With PBE, we obtain for Ru2PtNi (P4mm) (+1.2% biaxial strain in the (001) plane) a density of states within about 0.2 eV of the Fermi level of 1.309 states/eV per atom, a mean Fermi velocity of 3.509 10⁵ m/s, an energy relative to the unstrained cell of 4.418 meV/atom and a mean in-plane stress, positive in tension of 4.277 GPa.

Calculations on ZrNbN$_{2}$ (P-6, no. 174) with SevenNet-l3i5 (machine-learned potential) yield an elastic constant C44 of 112.0 GPa, a Poisson's ratio (Hill average) of 0.320, a longitudinal speed of sound in a polycrystal of 7.500 km/s, a transverse speed of sound in a polycrystal of 3.860 km/s and an elastic Debye temperature of 555.4 K.

Calculations on ScCo$_{3}$P$_{2}$ (P6/mmm, no. 191) with PET-OMat-S (machine-learned potential) yield a lowest optical phonon at the zone centre (negative if imaginary) of 109.3 cm⁻¹.

Calculations on Fe$_{4}$AsP (P4mm, no. 99) ((001) biaxial strain, ε = +2.4%) with PBEsol yield a volume of 12 Å³/atom.

With MACE-MPA-0 (machine-learned potential), we obtain for β-tin Si (+4.5% axial strain along [110] at fixed cross-section) a lowest optical phonon at the zone centre (negative if imaginary) of 135.7 cm⁻¹.

With r2SCAN+rVV10, we obtain for a 2D slab of Sc$_{2}$Ge$_{2}$Se$_{5}$ an electron affinity of 4.8 eV.

With SevenNet-l3i5 (machine-learned potential), we obtain for anatase HfO$_{2}$ an energy relative to the Pca21 structure of -29.21 meV/atom.

With PBEsol, we obtain for a 2D slab of In$_{2}$GaSe$_{3}$ (ε = +1% along the shortest lattice translation, zero transverse strain) a calculated band gap of 1.5 eV.

With PBE, we obtain for PbSb (P4/mmm) a volume of 32 Å³/atom.

Calculations on a sheet of RuNiCl6 (+0.5% biaxial strain in its plane) with PBEsol yield a mean distance to the nearest neighbour of 2.281 Å, a height between the outermost atoms of 2.522 Å, a shortest distance from Cl to its first shell of neighbours of 2.275 Å and a longest distance from Cl to its first shell of neighbours of 2.317 Å.

Calculations on TiW$_{3}$N$_{2}$ (Imm2, no. 44) with LDA yield a density of states within about 0.2 eV of the Fermi level of 0.364 states/eV per atom.

Calculations on SrPbTi2O6 (P4/mmm) (at 12 GPa) with PBE (remark: doubtful) yield an electron effective mass of 0.62 m_e.

Calculations on InAl$_{3}$P$_{2}$As$_{2}$ (R3m, no. 160) (1 GPa) with PBE+D3 yield a hole mass (harmonic mean over directions) of 0.271 m_e.

Calculations on Sc$_{2}$GaN$_{3}$ (I4/mmm, no. 139) (-3.6% uniaxial deformation along [001]) with PBE (remark: without LO-TO splitting) yield a highest zone-center phonon of 700 cm-1.

With r2SCAN, we obtain for Ga$_{2}$AlSb$_{3}$ (P6$_{3}$mc, no. 186) a calculated smallest direct gap of 0.369 eV.

Calculations on GaAl$_{2}$As$_{3}$ (P3m1, no. 156) (-1.6% uniaxial deformation along [1-100]) with LDA yield a volume of 22 Å³/atom.

With MACE-MPA-0 (machine-learned potential), we obtain for In$_{3}$PAsN (Pm, no. 6) a formation energy of 0.0 eV/atom.

With PBE, we obtain for Li$_{5}$PS$_{4}$Cl$_{2}$ (Amm2, no. 38) (-1.5% uniaxial deformation along [010]) a hole mass (harmonic mean over directions) of 1.364 m_e, an energy relative to the unstrained cell of 0.551 meV/atom and a uniaxial stress, positive in tension of -0.618 GPa.

Calculations on natrite (Na$_{2}$CO$_{3}$) ((010) biaxial strain, ε = +1%) with PBE yield an energy relative to the unstrained cell of 0.349 meV/atom and a mean in-plane stress, positive in tension of 0.738 GPa.

With PBE, we obtain for Ir$_{3}$Ni$_{3}$Cd$_{8}$ (C2/m, no. 12) ((010) biaxial strain, ε = +0.8%) a longest distance from Ni to its first shell of neighbours of 3.221 Å and a strain normal to the (010) plane of -0.882 %.

Calculations on TiS$_{2}$ (P-3m1, no. 164) with rev-vdW-DF2 yield a lowest optical phonon at the zone centre (negative if imaginary) of 152.1 cm⁻¹.

When unstrained CoPd (phase not stated) is measured, the ordered moment is 2 μB (for Co, neutron diffraction). With vdW-DF-cx, we obtain for CoPd (C2/m, no. 12) ((100) biaxial strain, ε = +1%) a density of states within about 0.2 eV of the Fermi level of 1.258 states/eV per atom, a mean Fermi velocity of 2.541 10⁵ m/s, a spin polarisation near the Fermi level of -79.37 % and a largest spin moment on one atom of 1.889 μB.

Calculations on Mn$_{3}$IrN (Pm-3m, no. 221) ((001)-plane biaxial strain: +1%, cell clamped out of plane) with PBEsol (remark: doubtful) yield a mean distance to the nearest neighbour of 2.020 Å, a shortest distance from Mn to its first shell of neighbours of 1.856 Å and a longest distance from Mn to its first shell of neighbours of 1.875 Å.

Calculations on MoNiCuAl (Pmmm, no. 47) with PBEsol yield a volume of 13 Å³/atom.

With LDA, we obtain for WS3 (P4/ncc) (remark: doubtful: it includes the strain energy of another functional's geometry) a formation energy of -0.4 eV/atom.

With MS2, we obtain for 1T-PtSe$_{2}$ ((0001)-plane biaxial strain: -3%, cell clamped out of plane) a density of states within about 0.2 eV of the Fermi level of 0.196 states/eV per atom and a mean Fermi velocity of 4.784 10⁵ m/s.

Calculations on HfSi$_{3}$O$_{8}$ (C222, no. 21) with mBJ yield an electron effective mass of 0.52 m_e.

Calculations on Sb$_{2}$TiFeO$_{6}$ (Pmm2, no. 25) with PBE (remark: not the ground state) yield a magnetic moment of 0.4 μB/atom.

With r2SCAN+SOC, we obtain for Ca6BiPbN2 (Fm-3m) a formation energy of -1.1 eV/atom.

With PBE, we obtain for DyNi9Si2 (#141) a volume of 12 Å³/atom.

With r2SCAN, we obtain for a 2D slab of GeSb$_{2}$SeTe$_{3}$ (in-plane strain: +1.5%, biaxial) a calculated band gap of 0.3 eV.

Calculations on TaSiC$_{2}$ (P6$_{3}$mc, no. 186) with PBEsol yield a volume of 12 Å³/atom.